Simulation summary

Ti2Pt2GaSb (I-42d)
functional: r2SCAN
shear modulus: 61.7 GPa
Young's modulus: 163 GPa
Poisson ratio: 0.32
density: 9.99 g/cm³
hydrostatic bulk modulus: 153 GPa
universal anisotropy index: 0.31

RbGa2P5O16 (Pc)
functional: r2SCAN
shear modulus: 37.8 GPa
Young's modulus: 92.3 GPa
Poisson ratio: 0.22
density: 3.27 g/cm³
hydrostatic bulk modulus: 53.8 GPa
universal anisotropy index: 0.27

MgHfRhGa (F-43m)
functional: r2SCAN
shear modulus: 41.2 GPa
Young's modulus: 112 GPa
Poisson ratio: 0.36
density: 9.33 g/cm³
hydrostatic bulk modulus: 130 GPa
universal anisotropy index: 2.0

SrPd4Sb2 (P42/mnm)
functional: r2SCAN
shear modulus: 34.6 GPa
Young's modulus: 93.6 GPa
Poisson ratio: 0.35
density: 8.91 g/cm³
hydrostatic bulk modulus: 105 GPa
universal anisotropy index: 0.74